Calculations on the Cd2MgSTe2(010) surface (Cm, no. 8) (8.8 Å thick) with PBEsol yield a surface energy γ of 0.31 J m⁻².
Calculations on the CoSc2Mg(110) surface (P4/mmm, no. 123) (4.4 Å thick) with PET-OMat-S (machine-learned potential) yield a surface energy γ of 1.04 J m⁻².
Calculations on the Sc8Te(10-10) surface (P-62m, no. 189) (7.2 Å thick) with PBEsol yield a surface energy γ of 1.41 J m⁻².
With r²SCAN, we obtain for the SnPt2(100) surface (I4/mmm, no. 139) (3.9 Å thick) a surface energy γ of 1.46 J m⁻².
With HSE06, we obtain for the CuNi2Mo(110) surface (P4/mmm, no. 123) (3.7 Å thick) (remark: doubtful: it includes the strain energy of another functional's geometry) a surface energy γ of 2.28 J m⁻².
With vdW-DF3-opt2, we obtain for the rhombohedral BiBaO3(10-10) surface (7.1 Å thick) (remark: doubtful: it includes the strain energy of another functional's geometry) a surface energy γ of 0.85 J m⁻².
With r²SCAN, we obtain for the ordered KPbAs0.5Sb0.5(11-20) surface (P3m1, no. 156) (4.4 Å thick) a surface energy γ of 0.32 J m⁻².
Calculations on the AgMgSr2(110) surface (P4/mmm, no. 123) (8.3 Å thick) with PET-OMat-S (machine-learned potential) yield a surface energy γ of 0.41 J m⁻².
With r²SCAN, we obtain for the In3Pt2Y2(001) surface (C2/m, no. 12) (6.8 Å thick) a surface energy γ of 1.03 J m⁻².
Calculations on the ordered Hf0.25Zr0.25Ti0.5N(11-20) surface (R-3m, no. 166) (4.7 Å thick) with PBEsol yield a surface energy γ of 3.03 J m⁻².
With HSE06, we obtain for the 4H-Ag(10-11) surface (9.0 Å thick) (remark: doubtful: it includes the strain energy of another functional's geometry) a surface energy γ of 0.84 J m⁻². In experiments on Ag (Fm-3m), the mean surface energy is 1.1 J/m² (solid-vapour, at the melting point).
With r²SCAN, we obtain for the Pd4Fe(110) surface (I4/m, no. 87) (12.9 Å thick) (remark: doubtful: it includes the strain energy of another functional's geometry) a surface energy γ of 1.83 J m⁻².
With r²SCAN+D3(BJ), we obtain for the (110) surface of RbScO2 (I-42d) (4.2 Å film) a surface energy γ of 1.16 J m⁻².
Calculations on the TiLu2MgO6(11-20) surface (R-3, no. 148) (10.9 Å thick) with r²SCAN+rVV10 yield a surface energy γ of 1.43 J m⁻².
With LDA, we obtain for the (11-20) surface of In2Al3P3Sb2 (R3m) (8.3 Å film) (remark: doubtful: it includes the strain energy of another functional's geometry) a surface energy γ of 0.62 J m⁻².
With r²SCAN+D3(BJ)-ATM, we obtain for the Zn5Ag4Hf(110) surface (P4/mmm, no. 123) (8.7 Å thick) (remark: doubtful: it includes the strain energy of another functional's geometry) a surface energy γ of 1.38 J m⁻².
Calculations on the CuAuSrGe2(100) surface (I-4m2, no. 119) (6.5 Å thick) with r²SCAN yield a surface energy γ of 0.96 J m⁻².
Calculations on the Ga2IrSc(110) surface (Cmcm, no. 63) (7.7 Å thick) with rev-vdW-DF2 (remark: doubtful: it includes the strain energy of another functional's geometry) yield a surface energy γ of 1.87 J m⁻².
Calculations on the (110) surface of Sb2OS2 (Cmc21) (3.7 Å film) with r²SCAN (remark: doubtful: it includes the strain energy of another functional's geometry) yield a surface energy γ of 0.19 J m⁻².
Calculations on the NiRu3Y4(100) surface (I4/mmm, no. 139) (4.7 Å thick) with HISS (remark: doubtful: it includes the strain energy of another functional's geometry) yield a surface energy γ of 1.58 J m⁻².
Calculations on the Ga2IrRuLa(100) surface (I-4m2, no. 119) (6.5 Å thick) with MACE-MPA-0 (machine-learned potential) yield a surface energy γ of 1.51 J m⁻².
Calculations on the Hf6GeAs2(10-10) surface (P-62m, no. 189) (12.4 Å thick) with r²SCAN yield a surface energy γ of 1.71 J m⁻².
Calculations on the ThCs2I6(0001) surface (P-3m1, no. 164) (6.8 Å thick) with HSE06 yield a surface energy γ of 0.02 J m⁻².
With HSE06, we obtain for the (100) surface of MgZnS2 (Pnma) (9.4 Å film) a surface energy γ of 0.40 J m⁻².